r2SCAN+rVV10 predicts that monoclinic MnTeSe₄ (C2/m, monoclinic) has a monolayer thickness between outermost atomic centers of 3.15 Å, an interlayer spacing in the crystal of 5.93 Å and a minimum interatomic separation between neighbouring layers of 3.45 Å. r2SCAN+rVV10 gives monoclinic NaCl·2H₂O (P2₁/c, monoclinic) a monolayer thickness between outermost atomic centers of 4.88 Å, a single-layer strain on separation from the parent crystal of -2.6 %, an interlayer spacing in the crystal of 5.68 Å and a minimum interatomic separation between neighbouring layers of 2.20 Å. r2SCAN+rVV10 gives orthorhombic TaNi₂TeSe (Pnma, orthorhombic) a monolayer thickness between outermost atomic centers of 5.07 Å, an interlayer spacing in the crystal of 8.24 Å and a minimum interatomic separation between neighbouring layers of 3.86 Å. r2SCAN+rVV10 predicts that monoclinic HgAsP (Cm, monoclinic) has a monolayer thickness between outermost atomic centers of 1.52 Å, an interlayer spacing in the crystal of 3.53 Å and a minimum interatomic separation between neighbouring layers of 3.32 Å. r2SCAN+rVV10 predicts that orthorhombic VTe₅ (Cmcm, orthorhombic) has a monolayer thickness between outermost atomic centers of 4.99 Å, an interlayer spacing in the crystal of 7.19 Å and a minimum interatomic separation between neighbouring layers of 4.25 Å. r2SCAN+rVV10 predicts that monoclinic C₁₂H₈MnN₈ (P2₁, monoclinic) has a monolayer thickness between outermost atomic centers of 11.29 Å, an interlayer spacing in the crystal of 10.94 Å and a minimum interatomic separation between neighbouring layers of 2.29 Å. r2SCAN+rVV10 predicts that monoclinic Ta₂WTe₆ (C2/m, monoclinic) has a monolayer thickness between outermost atomic centers of 4.03 Å, an interlayer spacing in the crystal of 6.89 Å and a minimum interatomic separation between neighbouring layers of 3.77 Å. r2SCAN+rVV10 predicts that triclinic NbS₂F₂ (P1̄, triclinic) has a monolayer thickness between outermost atomic centers of 4.07 Å, an interlayer spacing in the crystal of 5.99 Å and a minimum interatomic separation between neighbouring layers of 3.16 Å. r2SCAN+U+rVV10 gives orthorhombic ScCrO₂Cl₂ (Pmm2, orthorhombic) a monolayer thickness between outermost atomic centers of 5.27 Å, a single-layer strain on separation from the parent crystal of 0.0 %, an interlayer spacing in the crystal of 7.88 Å and a minimum interatomic separation between neighbouring layers of 3.66 Å. r2SCAN+rVV10 gives orthorhombic GeSe (Pnma, orthorhombic) a monolayer thickness between outermost atomic centers of 2.59 Å, an interlayer spacing in the crystal of 5.48 Å and a minimum interatomic separation between neighbouring layers of 3.48 Å. r2SCAN+rVV10 predicts that triclinic C₁₄H₁₄MnN₁₀ (P1̄, triclinic) has a monolayer thickness between outermost atomic centers of 9.17 Å, an interlayer spacing in the crystal of 7.97 Å and a minimum interatomic separation between neighbouring layers of 2.35 Å. r2SCAN+rVV10 predicts that tetragonal YBiOSe₂ (P4/nmm, tetragonal) has a monolayer thickness between outermost atomic centers of 11.90 Å, a single-layer strain on separation from the parent crystal of -0.4 %, an interlayer spacing in the crystal of 14.66 Å and a minimum interatomic separation between neighbouring layers of 3.50 Å. r2SCAN+rVV10 predicts that orthorhombic Sr(ClO₂)₂ (Ccce, orthorhombic) has a monolayer thickness between outermost atomic centers of 4.37 Å, an interlayer spacing in the crystal of 6.13 Å and a minimum interatomic separation between neighbouring layers of 3.43 Å. r2SCAN+rVV10 predicts that monoclinic CdSe₆Br₂ (C2/m, monoclinic) has a monolayer thickness between outermost atomic centers of 3.80 Å, an interlayer spacing in the crystal of 6.65 Å and a minimum interatomic separation between neighbouring layers of 3.55 Å. r2SCAN+rVV10 gives LaI3 (Cmcm) a monolayer thickness between outermost atomic centers of 4.87 Å, an interlayer spacing in the crystal of 7.00 Å and a minimum interatomic separation between neighbouring layers of 4.24 Å. r2SCAN+rVV10 gives orthorhombic Re₂O₅(SO₄)₂ (Pbcm, orthorhombic) a monolayer thickness between outermost atomic centers of 7.08 Å, an interlayer spacing in the crystal of 7.06 Å and a minimum interatomic separation between neighbouring layers of 2.74 Å. r2SCAN+rVV10 gives TaTeSe (P3m1) a monolayer thickness between outermost atomic centers of 3.42 Å, a single-layer strain on separation from the parent crystal of 0.2 %, an interlayer spacing in the crystal of 6.61 Å and a minimum interatomic separation between neighbouring layers of 3.80 Å. r2SCAN+rVV10 gives monoclinic C₈H₄O₄Zn (P2₁/c, monoclinic) a monolayer thickness between outermost atomic centers of 10.06 Å, an interlayer spacing in the crystal of 9.81 Å and a minimum interatomic separation between neighbouring layers of 2.30 Å. r2SCAN+rVV10 predicts that MgIn2Se4 (R-3m) has a monolayer thickness between outermost atomic centers of 10.15 Å, a single-layer strain on separation from the parent crystal of -0.2 %, an interlayer spacing in the crystal of 13.27 Å and a minimum interatomic separation between neighbouring layers of 3.92 Å. r2SCAN+U+rVV10 predicts that monoclinic ordered Zr₀.₅Ti₀.₅Br₂ (Cm, monoclinic) has a monolayer thickness between outermost atomic centers of 3.96 Å, a single-layer strain on separation from the parent crystal of 0.0 %, an interlayer spacing in the crystal of 6.83 Å and a minimum interatomic separation between neighbouring layers of 3.80 Å. r2SCAN+rVV10 gives orthorhombic Ca(ClO₂)₂ (Ccce, orthorhombic) a monolayer thickness between outermost atomic centers of 4.22 Å, an interlayer spacing in the crystal of 6.06 Å and a minimum interatomic separation between neighbouring layers of 3.38 Å. r2SCAN+rVV10 predicts that monoclinic PtSnF₆ (C2/m, monoclinic) has a monolayer thickness between outermost atomic centers of 3.00 Å, an interlayer spacing in the crystal of 4.21 Å and a minimum interatomic separation between neighbouring layers of 2.76 Å. r2SCAN+rVV10 gives triclinic C₆H₅Cl₃KNO₅Ru (P1̄, triclinic) a monolayer thickness between outermost atomic centers of 10.56 Å, an interlayer spacing in the crystal of 8.74 Å and a minimum interatomic separation between neighbouring layers of 2.12 Å. r2SCAN+rVV10 gives monoclinic C₄H₄CdN₄O₆ (P2₁/c, monoclinic) a monolayer thickness between outermost atomic centers of 6.80 Å, an interlayer spacing in the crystal of 6.21 Å and a minimum interatomic separation between neighbouring layers of 2.23 Å. r2SCAN+rVV10 predicts that CdOH (C2/m) has a monolayer thickness between outermost atomic centers of 4.14 Å, an interlayer spacing in the crystal of 4.06 Å and a minimum interatomic separation between neighbouring layers of 2.36 Å. r2SCAN+rVV10 gives monoclinic VSbSe (C2/m, monoclinic) a monolayer thickness between outermost atomic centers of 3.35 Å, an interlayer spacing in the crystal of 6.04 Å and a minimum interatomic separation between neighbouring layers of 3.50 Å. r2SCAN+rVV10 predicts that rhombohedral TaSe₂ (R3m, rhombohedral) (layer: kind 2 of 2) has a monolayer thickness between outermost atomic centers of 3.33 Å, a single-layer strain on separation from the parent crystal of -0.3 %, an interlayer spacing in the crystal of 6.36 Å and a minimum interatomic separation between neighbouring layers of 3.64 Å. r2SCAN+rVV10 gives triclinic Ba₃InN (P1̄, triclinic) a monolayer thickness between outermost atomic centers of 3.65 Å, an interlayer spacing in the crystal of 6.48 Å and a minimum interatomic separation between neighbouring layers of 3.93 Å. r2SCAN+rVV10 gives monoclinic GaRhCl₆ (C2, monoclinic) a monolayer thickness between outermost atomic centers of 2.66 Å, an interlayer spacing in the crystal of 5.74 Å and a minimum interatomic separation between neighbouring layers of 3.60 Å. r2SCAN+rVV10 gives AgCu2Se2 (P-3m1) a monolayer thickness between outermost atomic centers of 4.15 Å, an interlayer spacing in the crystal of 7.26 Å and a minimum interatomic separation between neighbouring layers of 3.68 Å. r2SCAN+rVV10 predicts that triclinic Cu₂C₄N₂H₃SCl (P1̄, triclinic) has a monolayer thickness between outermost atomic centers of 10.31 Å, an interlayer spacing in the crystal of 10.10 Å and a minimum interatomic separation between neighbouring layers of 2.42 Å. r2SCAN+rVV10 predicts that monoclinic KNbOCl₄ (C2, monoclinic) has a monolayer thickness between outermost atomic centers of 3.35 Å, an interlayer spacing in the crystal of 5.79 Å and a minimum interatomic separation between neighbouring layers of 3.58 Å.